Compound, Case, Method, Remark, Deformation energy of the surface [eV], E(adsorbate in adsorbed geometry) − E(relaxed free adsorbate) [eV], ΔE_int of the deformed adsorbate and slab [eV], Nonlocal dispersion component of E_ads [eV]
"ZrCp(NMe2)3 adsorbed on hydroxylated monoclinic HfO2(001), with 7.6 bridging OH per nm²", "coverage 0.95 per nm², intact", r2SCAN+rVV10, "at best metastable, as a reacted form is lower in r2SCAN+rVV10", 1.16, 2.48, -5.00, -1.17
"MgCp2 adsorbed on fluorinated bixbyite Y2O3(111), with 3.1 bridging F per nm²", "coverage 0.52 per nm², intact", r2SCAN+rVV10, "partly dissociated, with a bond stretched by over 18%", 1.92, 3.58, -7.55, -0.71